Calculated properties

spinel Al5CuS8
functional: AM05
E_form: -0.98 eV atom⁻¹

tetragonal ZrRuPb2O6 (I4/m, No. 87)
functional: PW91
remark: doubtful: it includes the strain energy of another functional's geometry
E_form: -1.75 eV atom⁻¹

rhombohedral Sn5C3Ge2 (R3m, No. 160)
functional: MACE-MPA-0 (machine-learned potential)
E_form: 0.44 eV atom⁻¹

HfZr2Se6 (Immm)
functional: MACE-MPA-0 (machine-learned potential)
E_form: -1.04 eV atom⁻¹